Calculated properties

Compound & Symmetry & Method & Result & experiment \\
\hline
Cu$_2$GaAlS$_4$ & I-4 & HSE06 & computed minimum direct band gap 2.61 eV & - \\
BaPtZn2 & Cmcm & r²SCAN & net magnetic moment μ 0.0 μB per atom & - \\
β-PdH & - & isotropic Eliashberg theory in PBEsol & isotropic Migdal–Eliashberg critical temperature 36.6 K & superconducting temperature 8.8 K \\
cubic CsPbF$_3$ & - & HSE06 & computed E$_g$ 3.7 eV & - \\
LiAl$_2$ & I4$_1$/amd & r²SCAN & fraction of incident solar radiation absorbed by a flat surface 22 %; −ε′/ε″ (300 nm) 2.57; optical reflectivity at a wavelength of 300 nm 82 %; visible light transmission (VLT) at 10 nm film thickness 10 % & - \\
TlAlS$_2$ & I-4m2 & r2SCAN+rVV10 & net magnetic moment μ 0.0 μB per atom & - \\
LiMn$_2$Ni$_2$P$_{12}$ & P2$_1$/m & r²SCAN & formation energy from the elements -0.4 eV/atom & - \\
Li$_4$ZnTeO$_6$ & C2 & r2SCAN, averaged at 300 K & direction-averaged hole mass 2.91 m0 & - \\